Calculated properties

Crystal & Space group & Case & Functional & Result \\
\hline
Ta$_4$NiP & P4/mcc, tetragonal & (101) surface plane, slab thickness = 7.6 Å & LDA & DOS within ~0.2 eV of E$_F$ 0.948 states/eV per atom \\
Pd$_7$SnSb$_2$ & Fmmm, orthorhombic & - & r²SCAN+SOC & DOS within ~0.4 eV of E$_F$ 0.351 states/eV per atom \\